{"formula": "wurtzite aluminum nitride", "sg": "P6_3mc", "case": "H in an interstitial position paired with a Ca atom occupying an Al lattice site, charge +1, spin 1/2, about C1 symmetry, nucleus: Al with 4 N at 1.86 to 1.90 Å, 1.9 Å from the atom with the most spin", "xc": "HSE06", "remark": "the isotropic part lacks core polarization", "smallest-magnitude principal value of the ²⁷Al hyperfine tensor [MHz]": -26.3, "aluminum-27 A-tensor principal value ranked second by magnitude [MHz]": -28.6, "²⁷Al principal hyperfine constant Aii (largest in magnitude) [MHz]": -29.4}
{"formula": "alpha-Al2O3", "sg": "R-3c", "case": "Cd on Al's site, charge +1, spin 1, about C3 symmetry, nucleus: Al with 6 O at 1.82 to 1.96 Å, 1.9 Å from the atom with the most spin, mean of 3 alike", "xc": "HSE06", "remark": "the isotropic part lacks core polarization", "smallest-magnitude principal value of the ²⁷Al hyperfine tensor [MHz]": -5.76, "aluminum-27 A-tensor principal value ranked second by magnitude [MHz]": -6.16, "²⁷Al principal hyperfine constant Aii (largest in magnitude) [MHz]": -6.74}